La2Pd4In3Si (P-4m2, #115) | SevenNet-0 (machine-learned potential) | lowest optical phonon at the zone centre (negative if imaginary): -31.30 cm⁻¹
C28H26N4S4 (P-1, #2), external pressure of 3 GPa | r2SCAN+D3(BJ) | lowest optical phonon at the zone centre (negative if imaginary): 47.18 cm⁻¹
IrCu4Al5 (C2/m, #12) | MACE-MPA-0 (machine-learned potential) | lowest optical phonon at the zone centre (negative if imaginary): 90.98 cm⁻¹
LuCo (Cmcm) | MACE-MPA-0 (machine-learned potential) | lowest optical phonon at the zone centre (negative if imaginary): 90.98 cm⁻¹
CaYPt2Ga (Imm2, #44) | MACE-MPA-0 (machine-learned potential) | lowest optical phonon at the zone centre (negative if imaginary): 76.74 cm⁻¹
Li9Mg2CdO3 (P-3m1, #164) | DFT-PBEsol | lowest optical phonon at the zone centre (negative if imaginary): 69.03 cm⁻¹
Pt2Cu3 (I4/mmm, #139) | PET-MAD-S 1.6 (machine-learned potential) | lowest optical phonon at the zone centre (negative if imaginary): 76.57 cm⁻¹
La2RhGa4Ge2 (I4/mmm) | DFT-PBEsol | lowest optical phonon at the zone centre (negative if imaginary): 63.92 cm⁻¹
marcasite FeTe2 (Pnnm) | WC | lowest optical phonon at the zone centre (negative if imaginary): 120.8 cm⁻¹
Ni9AuPb2 (P4/mmm, #123) | SevenNet-l3i5 (machine-learned potential) | lowest optical phonon at the zone centre (negative if imaginary): 65.88 cm⁻¹
Mn4AuC2As (P-6m2) | DFT-PBEsol | lowest optical phonon at the zone centre (negative if imaginary): 73.61 cm⁻¹
CeCu2Si2 (I4/mmm), at 8 GPa | DFT-PBEsol | lowest optical phonon at the zone centre (negative if imaginary): 97.07 cm⁻¹
Ge2Si2C (Imm2, #44) | PET-OMat-S (machine-learned potential) | lowest optical phonon at the zone centre (negative if imaginary): 76.56 cm⁻¹
V2FeIr3 (Cmmm, #65) | DFT-PBEsol | lowest optical phonon at the zone centre (negative if imaginary): 68.57 cm⁻¹
RbLiSe (P4/nmm, #129), +2.4% strain applied along the [100] axis | PET-OMat-S+D3(BJ) (machine-learned potential) | lowest optical phonon at the zone centre (negative if imaginary): 69.98 cm⁻¹
VMnCoPt (Pmmm, #47) | DFT (LDA) | lowest optical phonon at the zone centre (negative if imaginary): 133.7 cm⁻¹